First-principles data

Crystal  Symmetry  Method  Remark  Energy relative to the composition-weighted average of Zn2WO4 and Hg2WO4 in their C2/c forms [meV atom⁻¹]
HgO8W2Zn3  P1  MACE-MPA-0+D3(BJ) (machine-learned potential)  doubtful: the cell and its end members may not have kept one structure  -33.80